{"formula": "Ba2Pt2Zn", "sg": "#71", "xc": "r²SCAN", "unscreened plasma energy of the conduction electrons [eV]": 4.14, "smallest principal value of unscreened ħω_p [eV]": 2.92, "lowest plasmon energy [eV]": 9.65, "solar energy absorption of an opaque layer [%]": 50, "T_vis of a 10 nm film [%]": 36, "hyperbolic bandwidth [eV]": 0.00}
{"formula": "Y2MgSb4", "sg": "P-4m2", "xc": "r2SCAN+rVV10", "average Y Bader charge [e]": 1.69, "average Mg Bader charge [e]": 1.53, "average Sb Bader charge [e]": -1.23}
{"formula": "CaLaPtCu", "sg": "#38", "xc": "r²SCAN", "unscreened plasma energy of the conduction electrons [eV]": 3.71, "smallest principal value of unscreened ħω_p [eV]": 2.67, "lowest plasmon energy [eV]": 11.15, "localised surface plasmon Q factor (−ε1/ε2) for 633 nm light": 0.14, "solar energy absorption of an opaque layer [%]": 43, "T_vis of a 10 nm film [%]": 38}
{"formula": "AgCuIn2S4", "sg": "#121", "xc": "r²SCAN", "conduction-band effective mass [m0]": 0.11}
{"formula": "ZrGaSn", "sg": "#63", "xc": "r²SCAN", "resistivity–mean free path product along the worst axis [×10⁻¹⁶ Ω m²]": 19.9}
{"formula": "Sr2SnTe2S2", "sg": "#11", "xc": "r2SCAN+rVV10", "m*_DOS (electrons) [m0]": 0.58, "effective density of states in the conduction band at 300 K [per cm³]": 1.1e+19, "gap to the next-higher conduction band [eV]": 0.41, "hole effective mass mp* [m0]": 0.54, "effective hole mass for density of states calculations [m0]": 0.65, "hole effective density of states (Nv) at 300 K [per cm³]": 1.3e+19}
{"formula": "La2GaBi4", "sg": "P-4m2", "xc": "r2SCAN+rVV10", "elastic stiffness constant C11 [GPa]": 80.9, "elastic stiffness constant C12 [GPa]": 62.1, "elastic stiffness constant C13 [GPa]": 39.5, "elastic stiffness constant C33 [GPa]": 60.5, "elastic stiffness constant C44 [GPa]": 33.2, "elastic stiffness constant C66 [GPa]": 41.9}
{"formula": "VFeGe", "sg": "C2/m", "xc": "r²SCAN", "⟨V_Bader⟩(V) [Å^3]": 10.5, "⟨V_Bader⟩(Fe) [Å^3]": 12.1, "⟨V_Bader⟩(Ge) [Å^3]": 16.2}
{"formula": "Fe14ZnAl", "sg": "#123", "xc": "r²SCAN", "unsigned quadrupole coupling constant (QCC) of Al [MHz]": 0.710, "position of the highest-frequency peak in the aluminum NQR spectrum [MHz]": 0.213}
{"formula": "BaAuAl2Sn", "sg": "I4mm", "xc": "r²SCAN", "reflectance at 450 nm [%]": 55, "reflectance at 550 nm [%]": 56, "reflectance at 633 nm [%]": 56, "reflectance at 650 nm [%]": 54}
{"formula": "Tb4Rh7Sb6", "sg": "#229", "xc": "r²SCAN", "electronic density of states N(EF) with SO coupling [per eV per atom]": 0.47}
{"formula": "NbCrSi", "sg": "#62", "xc": "r²SCAN", "remark": "With all its spins parallel, the crystal lies 168 meV per spin above this order in r2SCAN, which is far less than in the model. So its spins don't follow the model, and none of these values can be relied on", "average spin moment ms per Cr site including the moments it induces [μB]": 2.28}
{"formula": "SrPt2AlSn", "sg": "#11", "xc": "r²SCAN", "atomic volume [Å³ per atom]": 21.6}
{"formula": "NaCl-type LaSb", "xc": "r2SCAN+rVV10", "real part of the dielectric constant at a wavelength of 633 nm": 9.1, "imaginary permittivity ε″ at 633 nm": 9.0}
{"formula": "BaCoCm2S5", "sg": "#140", "xc": "r²SCAN", "energy offset ΔE to the next same-spin valence band [eV]": 0.15}
{"formula": "Ag3Au2Sn", "sg": "#70", "xc": "r²SCAN", "volume-normalized absorption cross section of a small nanosphere in water (400–700 nm) [μm²/μm³]": 20, "volume-normalized absorption cross section of a small nanosphere in water (700–1350 nm) [μm²/μm³]": 2.6}
{"formula": "TlAtO3", "sg": "#160", "xc": "r2SCAN shifted to the HSE06 gap + SOC", "calculated absorption onset energy minus bandgap [eV]": 0.01, "direct absorption edge (α = 10 μm⁻¹) [eV]": 2.71, "direct contribution to the absorption coefficient at 589 nm [per μm]": 5.0, "η_max of an ideal 0.5 μm thick solar cell (direct transitions only) [%]": 33.1}
{"formula": "C10H18Cu2N4O10", "sg": "#2", "xc": "r2SCAN+rVV10", "effective mass mn* for electrons 19° away from [10−1] [m0]": 12, "effective mass mn* for electrons 8° away from [101] [m0]": 20}
{"formula": "Sr2ScPt4Ge3", "sg": "#115", "xc": "r²SCAN", "shortest Pt–Ge distance [angstrom]": 2.50, "shortest Sc–Pt distance [angstrom]": 2.67, "shortest Sr–Ge distance [angstrom]": 3.31}
{"formula": "Fe3Sn2", "sg": "#62", "xc": "r²SCAN", "E_form [eV atom⁻¹]": 0.09}
{"formula": "V2CrFe", "sg": "P4/mmm", "xc": "r²SCAN", "magnetic polarization J [T]": 0.12, "DOS spin polarization at EF [%]": 3}
{"formula": "Ba2MgGa2", "sg": "#12", "xc": "r²SCAN", "Im ε_inter at ħω = 3 eV": 11, "Im ε_inter at ħω = 5 eV": 4.4}
{"formula": "Ba2CaPo3", "sg": "#164", "xc": "r2SCAN+rVV10", "atomic volume [Å³ per atom]": 41.7}
{"formula": "BaAg6Zn2", "sg": "P4/mmm", "xc": "r²SCAN", "reflectance at 450 nm [%]": 78, "reflectance at 550 nm [%]": 81, "reflectance at 633 nm [%]": 82, "reflectance at 650 nm [%]": 82}